Computed values

Formula & Space group & Theory & Result \\
\hline
SrZn(CO3)2 & R-3 & r2SCAN & mass per unit volume 3.92 g cm⁻³; E$_{compound}$ − E$_{competing}$ phases 23 meV/atom; E$_{coh}$ per atom 5.55 eV per atom \\
AgSbSe2 & Fd-3m & r²SCAN+rVV10 & total magnetic moment per atom 0.00 μB/atom \\
Sc$_{4}$CF$_{6}$ & P$\bar{4}$3m & r2SCAN & average volume per atom 12.9 Å³ per atom \\
Cs$_{2}$LiInF$_{6}$ (cesium lithium indium fluoride) & R$\bar{3}$m & r2SCAN & average volume per atom 16.9 Å³ per atom \\
ordered Mg$_{0.25}$Hg$_{0.75}$Se & P$\bar{4}$3m & r²SCAN+rVV10 & heat of formation -0.52 eV per atom \\
RbHgAsO$_{4}$ & I$\bar{4}$ & HSE06 & calculated energy band gap 3.28 eV \\
TiOF2 & P4/mbm & AFQMC on the volume (with the RPA's size correction and r²SCAN+rVV10's curve) & AFQMC atomic volume 13.36 Å³ per atom; AFQMC bulk modulus 62 GPa \\
YBiTe$_{3}$ (yttrium bismuth telluride) & P2$_{1}$/m & r²SCAN+rVV10 & heat of formation -0.95 eV per atom \\